Simulation summary

PBEsol run on AgInHfS4 (space group No. 74), Cd_{In} center, 1 in 4 finished: ΔE_sub = 0.94 eV
PBEsol run on K3GeSe3 (space group No. 12), Pb_{Ge} center, 1 in 4 finished: ΔE_sub = 0.93 eV
HSE06 run on BaAg2In2 (space group No. 67), Cs_{Ba} center, 1 in 6 finished: ΔE_sub = 1.86 eV
HSE06 run on MgTaRuCo (space group No. 216), Rh_{Co} center, 1 in 8 finished: ΔE_sub = -1.81 eV
r2SCAN run on AgAl5 (space group No. 156), Cu_{Ag} center (site 2 of 2), 1 in 8 finished: ΔE_sub = -0.07 eV
HSE06 run on In3Ga2AlAs6 (space group Pmm2), Zn substituting for Ga, 1 in 4 (remark: doubtful) finished: ΔE_sub = 0.98 eV
PBEsol+D3 run on HgZn3S3Te (space group No. 156), Se_{S} center (next to 3 Hg and 1 Zn), 1 in 12 (remark: doubtful: it includes the strain energy of another functional's geometry) finished: ΔE_sub = 0.38 eV
PBEsol run on cubic Mg2Ge, Br_{Ge} center, 1 in 16 finished: ΔE_sub = 0.89 eV
MACE-MPA-0 (machine-learned potential) run on Sc4GeTe3 (space group No. 65), Sb_{Ge} center, 1 in 4 finished: ΔE_sub = 0.03 eV
PBEsol run on α-TeO2 (space group No. 92), Cu_{Te} center, 1 in 16 finished: ΔE_sub = 3.52 eV
r2SCAN run on ZrMo2VS8 (space group No. 44), In_{Mo} center, 1 in 4 (remark: doubtful: it includes the strain energy of another functional's geometry) finished: ΔE_sub = 4.38 eV
HSE06 run on BeZnSi2P4 (space group No. 82), Cd_{Zn} center, 1 in 5 (remark: doubtful: it includes the strain energy of another functional's geometry) finished: ΔE_sub = 0.82 eV
r2SCAN run on Nb5Si3 (space group Fmmm), Ir substituting for Nb (site 1 of 3), 1 in 20 finished: ΔE_sub = 0.42 eV
r2SCAN run on Ba2ScSbO6 (space group No. 225), Sn_{Sb} center, 1 in 4 (remark: doubtful) finished: ΔE_sub = 1.68 eV
SevenNet-l3i5 (machine-learned potential) run on rutile-type RuO2, Si_{O} center, 1 in 16 finished: ΔE_sub = 3.46 eV
MS1 run on Ni7Sn (space group No. 187), Au_{Ni} center (site 1 of 3), 1 in 21 (remark: doubtful: it includes the strain energy of another functional's geometry) finished: ΔE_sub = -0.16 eV
r2SCAN run on ZrTa5Al2C4 (space group No. 164), vanadium at the tantalum position (site 3 of 3), 1 in 20 finished: ΔE_sub = 0.68 eV
r2SCAN run on L10 CoPt (space group P4/mmm), Mn substituting for Pt, 1 in 16 finished: ΔE_sub = 0.02 eV
HSE06 run on L12 MnPt3 (space group Pm-3m), Pb substituting for Mn, 1 in 8 (remark: doubtful: it includes the strain energy of another functional's geometry) finished: ΔE_sub = 1.64 eV
MACE-MPA-0 (machine-learned potential) run on SrAg8Ga4 (space group No. 2), In_{Ag} center (10-fold site), 1 in 16 finished: ΔE_sub = 0.22 eV
LDA run on V3Mo5N8 (space group No. 164), Cl_{N} center (next to 3 Mo and 3 V), 1 in 16 (remark: doubtful: it includes the strain energy of another functional's geometry) finished: ΔE_sub = 3.47 eV
LDA run on Bi3Te2S (space group No. 164), Br_{S} center, 1 in 6 finished: ΔE_sub = -0.32 eV
BEEF-vdW run on Ti2Ir2Au (space group No. 127), Pt_{Ir} center, 1 in 12 (remark: doubtful: it includes the strain energy of another functional's geometry) finished: ΔE_sub = -0.26 eV
r2SCAN run on beta-ZnP2, In_{Zn} center (site 1 of 2), 1 in 8 finished: ΔE_sub = 1.31 eV